Simulation summary

- TaF$_{5}$* → TaF$_{4}$* + F* on the Si-terminated TaSi$_{2}$(10-12) surface with 3.9 N(CH$_{3}$)$_{2}$/nm² preadsorbed, periodic surface cell of 1.53 square nanometres: harmonic transition-state theory on RPBE//rev-vdW-DF2 (remark: the layer rearranges into a higher form than its reference, and a lower one may exist; may be too fast, as any rise to the separated fragments isn't counted) log10 of the reaction probability per collision from the gas (300 °C, if the layer doesn't block it) -33.1
- aluminum-substituted rock-salt MgO with 2 Mg vacancies, 4 Al for Mg per 16 formula units, lowest-energy configuration located, stress-free, space-group symmetry C2/m, a$_{pc}$ ≤ b$_{pc}$ ≤ c$_{pc}$, clamped single domain at 0 K: PBEsol (remark: the same calculation in r2SCAN+rVV10 missed its lab check; r2SCAN+rVV10 misses the rise in permittivity seen in real (Be,Mg)O films) mean static permittivity 18.2, static permittivity along a 34.0, static permittivity along b 10.0, static permittivity along c 10.6
- reaction Ni(CH2CHCH2)(Cp)* + H* → Ni(CH2CHCH2)* + CpH* on Al/Ni-terminated NiAl(110) precovered with 10.7 H per nm², periodic surface cell of 0.94 square nanometres: harmonic transition-state theory on rev-vdW-DF2 (remark: this method missed its lab check on clean surfaces' barriers; the layer rearranges into a higher form than its reference, and a lower one may exist; the path may rise further; only an estimate, as no saddle converged; may be too fast, as any rise to the separated fragments isn't counted) log10 of the forward rate constant in s⁻¹ (200 °C, per site at unit coverages) -0.6, log10 of the forward rate constant in s⁻¹ (300 °C, per site at unit coverages) 1.7, log10 of the forward rate constant in s⁻¹ (400 °C, per site at unit coverages) 3.3
- acetylacetone (enol) adsorbed on bare monoclinic ZrO2(001), molecularly adsorbed at 0.93 per nm²: r2SCAN+rVV10 (remark: the surface is metastable, as it has a lower form; at best metastable, as a reacted form is lower in r2SCAN+rVV10; a bond of the surface opens) deformation energy of the surface 3.10 eV, deformation energy of the adsorbate 4.31 eV, interaction energy of the deformed adsorbate and surface -10.27 eV, nonlocal dispersion term of the adsorption energy -0.55 eV